Task: estimate the r2SCAN meta-GGA result for ThPd₃ [P6₃/mmc, no. 194].
Answer: atomic volume 18.5 Å³/atom

Task: estimate the r2SCAN+D4 result for TiGe₄Te₅ [Cm, no. 8].
Answer: total magnetic moment per atom 0.00 μB per atom

Q: What does HSE06 (on a learned potential's structures, which DFT didn't relax again where its forces were small, with any size correction from that potential's own relaxations, and in HSE06's lattice) give for zircon-type HoAsO₄ (ion: H, by: interstitial, directions: 3)?
A: The HSE06 3D percolation barrier for interstitial H migration is 0.49 eV.

Task: estimate the r2SCAN meta-GGA result for W2FeNiB2 [Pmn21].
Answer: shear modulus G 183 GPa and Young's modulus (Y) 458 GPa

Q: What does r2SCAN meta-GGA give for Ca3AsN [Cmcm]?
A: The shear modulus G is 38 GPa and the Young's modulus (Y) is 94 GPa.

Task: estimate the r2SCAN+rVV10 result for SnHPO₃ [Cc, no. 9].
Answer: total magnetic moment per atom 0.00 μB per atom

Task: estimate the r2SCAN meta-GGA result for HfTiAu₂ [P4mm, no. 99].
Answer: enthalpy of formation -0.52 eV per atom

Task: estimate the BEEF-vdW against the same mixture relaxed again result for Pd₉Zn₃B [P3̄m1, no. 164] (compare: mixture).
Answer: reaction energy for formation from competing phases with the BEEF-vdW functional 32 meV atom⁻¹